- magnesium nickel germanide (Mg3Ni2Ge) (No. 227): r2SCAN meta-GGA density of electronic states at εF 0.49 per eV per atom